Computed values

formula  symmetry  method  remark  formation enthalpy [eV per atom]
Co2PtFe8  C2/m  GGA-PBEsol  -  -0.02
Ta2NbMo3  R-3m  GGA-PBEsol  -  0.04
TiZn2Al5  C2/m  optPBE-vdW  doubtful: it includes the strain energy of another functional's geometry  -0.16
Al2B2P3As  P3m1  GGA-PBEsol  -  -0.14
C24H56BiI9N4  P-1  PET-MAD-S 1.6 (machine-learned potential)  -  -0.26
MoRhCo6  P4/mmm  LDA  doubtful: it includes the strain energy of another functional's geometry  0.02
OsIn2  Fddd  r²SCAN  -  0.29
Y3Ru2Zn4  C2/m  PET-OMat-S (machine-learned potential)  -  -0.33
RhAlCu2  Pmm2  r2SCAN+SOC  -  -0.27
Hf3NiP  Cmcm  r²SCAN  -  -0.73
NbPd3Au5  Imm2  MS0  doubtful: it includes the strain energy of another functional's geometry  -0.20
Ti2Nb2CoAl7  Imm2  r²SCAN  -  -0.41